compound & symmetry & case & functional & length of the most stretched Be–Be bond at 0% tensile strain [angstrom] & length of the most stretched Be–Be bond at 1% tensile strain [angstrom] & length of the most stretched Be–Be bond at 2.5% tensile strain [angstrom] & length of the most stretched Be–Be bond at 5% tensile strain [angstrom] & length of the most stretched Be–Be bond at 7.5% tensile strain [angstrom] & length of the most stretched Be–Be bond at 10% tensile strain [angstrom] \\
\hline
hexagonal Be & No. 194 & in tension along [10-10], other stresses relaxed & r2SCAN & 2.263 & 2.280 & 2.305 & 2.348 & 2.391 & 2.435 \\